Simulation summary

Fe11Si5 in Pm-3m
functional: OFR2
N(E) within ~0.4 eV of EF: 0.733 states/eV per atom
maximum atom-resolved spin moment: 2.595 μB

TiFeIrIn in F-43m, Ni substituting for Ir, 1 in 8
functional: DFT (PBEsol)
N(E) within ~0.4 eV of EF: 0.433 states/eV per atom
spin polarization around the Fermi energy: 6.65 %
total magnetic moment per cell: 1.244 μB
maximum atom-resolved spin moment: 0.280 μB

Pt7Cu in Fm-3m
functional: HSEsol
N(E) within ~0.4 eV of EF: 0.827 states/eV per atom

Sn4S5Te3 in P3m1, neutral S vacancy (site 3 of 5), 36-atom cell
functional: r²SCAN+D3(BJ)
N(E) within ~0.4 eV of EF: 0.413 states/eV per atom

MnFeCo2As2 in Pmc21
functional: r²SCAN+rVV10
N(E) within ~0.4 eV of EF: 0.531 states/eV per atom
spin polarization around the Fermi energy: -1.30 %
maximum atom-resolved spin moment: 3.733 μB

In3Ga3P4Sb2 in P1, neutral Ga vacancy (next to 1 In, 1 P and 2 Sb), 36-atom cell
functional: DFT (PBEsol)
N(E) within ~0.4 eV of EF: 0.248 states/eV per atom

AgRhF5 in C2/c
functional: DFT (r2SCAN)
N(E) within ~0.4 eV of EF: 0.453 states/eV per atom
spin polarization around the Fermi energy: -67.45 %
maximum atom-resolved spin moment: 0.421 μB

K2NaCdF6 in I4/m
functional: HSE12s
N(E) within ~0.4 eV of EF: 0.513 states/eV per atom

Zr4CoGa in P4/mcc, v(Co)^×, supercell of 24 atoms
functional: DFT (LDA)
N(E) within ~0.4 eV of EF: 1.317 states/eV per atom

ordered Sn0.5Ge0.5 in Cm, Bi(Ge) (next to 2 Ge and 2 Sn), on 1 of 18 sublattice sites
functional: DFT (LDA)
N(E) within ~0.4 eV of EF: 0.144 states/eV per atom

rock-salt ZrC
functional: optB88-vdW
N(E) within ~0.4 eV of EF: 0.156 states/eV per atom

PtAlO4 in I41md
functional: DFT (LDA)
remark: doubtful: the average over energy may be far from the value at the Fermi level itself, and can even change the other way
N(E) within ~0.4 eV of EF: 0.446 states/eV per atom

Ir5Co9 in P3m1
functional: optB88-vdW
N(E) within ~0.4 eV of EF: 1.279 states/eV per atom
spin polarization around the Fermi energy: -4.42 %
maximum atom-resolved spin moment: 1.604 μB

Pd2CuIn in P4/mmm, Cu(Pd)^×, supercell of 32 atoms
functional: AM05
N(E) within ~0.4 eV of EF: 0.271 states/eV per atom

Ti6Ga2C in P4/mmm, Nb substituting for Ti (12-fold site), 1 in 24
functional: HISS
N(E) within ~0.4 eV of EF: 0.604 states/eV per atom

ordered Hf0.375Zr0.375Ti0.25N in Cm, N(i)^×, supercell of 48 atoms
functional: r²SCAN+SOC
N(E) within ~0.4 eV of EF: 0.324 states/eV per atom